## bare Rh(111) surface, ordered monolayer of the carboxylic acid C11H5F17O2 (R-COOH → RCOO* + ½ H2, R = 1H,1H,2H,2H-perfluorodecyl)
optB88-vdW on rev-vdW-DF2 geometries results
remark: not checked against measurements; a small difference, which magnifies errors
incremental reaction energy per added molecule (2.30 → 2.68 nm⁻², negative if exothermic): -3.7 eV
incremental reaction energy per added molecule (2.68 → 3.22 nm⁻², negative if exothermic): -1.5 eV

## bare monoclinic HfO2(001), ordered monolayer of the phosphonic acid C7H9O3P (R-PO(OH)2 → RPO3H* + H*, R = benzyl, H* on a surface anion)
optB88-vdW on rev-vdW-DF2 geometries results
remark: not checked against measurements; the surface may rebuild to a lower form; a small difference, which magnifies errors; at one density or more, includes a rearrangement of the surface; at one density or more, protons moved, so the layer isn't quite the equation's product
incremental reaction energy per added molecule (2.53 → 3.79 nm⁻², negative if exothermic): -3.2 eV

## bare rutile TiO2(110), ordered monolayer of the alcohol C18H38O (R-OH → RO* + H*, R = octadecyl, H* on a surface anion)
r²SCAN+rVV10 on rev-vdW-DF2 geometries results
remark: not checked against measurements; sensitive to the slab's thickness; a small difference, which magnifies errors; at one density or more, not every molecule is bonded to the surface; at one density or more, protons moved, so the layer isn't quite the equation's product
incremental reaction energy per added molecule (3.49 → 5.23 nm⁻², negative if exothermic): -1.5 eV

## bare Ir(111) surface, ordered monolayer of the amine C10H6F17N (R-NH2 → RNH2*, R = 1H,1H,2H,2H-perfluorodecyl)
rev-vdW-DF2 results
remark: not checked against measurements; a thicker slab probably binds a little more strongly; a small difference, which magnifies errors
incremental reaction energy per added molecule (2.24 → 2.62 nm⁻², negative if exothermic): -2.0 eV
incremental reaction energy per added molecule (2.62 → 3.14 nm⁻², negative if exothermic): -1.4 eV

## bare Pt(111) surface, ordered monolayer of the carboxylic acid C7HF5O2 (R-COOH → RCOO* + ½ H2, R = pentafluorophenyl)
r²SCAN+rVV10 on rev-vdW-DF2 geometries results
remark: not checked against measurements; a small difference, which magnifies errors
incremental reaction energy per added molecule (3.00 → 3.75 nm⁻², negative if exothermic): -1.5 eV
incremental reaction energy per added molecule (3.75 → 4.28 nm⁻², negative if exothermic): -1.7 eV

## bare Ag(111), ordered monolayer of the phosphonic acid C18H39O3P (R-PO(OH)2 → RPO3* + H2, R = octadecyl)
rev-vdW-DF2 results
remark: not checked against measurements; a small difference, which magnifies errors
incremental reaction energy per added molecule (3.47 → 3.97 nm⁻², negative if exothermic): 0.2 eV
incremental reaction energy per added molecule (3.97 → 4.63 nm⁻², negative if exothermic): -0.4 eV

## bare Mo(110) surface, ordered monolayer of the phosphonic acid C6H2F5O3P (R-PO(OH)2 → RPO3H* + ½ H2, R = pentafluorophenyl)
r²SCAN+rVV10 on rev-vdW-DF2 geometries results
remark: not checked against measurements; a small difference, which magnifies errors
incremental reaction energy per added molecule (2.86 → 3.58 nm⁻², negative if exothermic): -3.7 eV
incremental reaction energy per added molecule (3.58 → 4.09 nm⁻², negative if exothermic): -4.7 eV

## bare Ta(110) surface, ordered monolayer of the sulfonic acid C8H18O3S (R-SO3H → RSO3* + ½ H2, R = octyl)
r²SCAN+rVV10 on rev-vdW-DF2 geometries results
remark: not checked against measurements; a small difference, which magnifies errors
incremental reaction energy per added molecule (3.72 → 4.35 nm⁻², negative if exothermic): -3.3 eV
incremental reaction energy per added molecule (4.35 → 5.21 nm⁻², negative if exothermic): -2.9 eV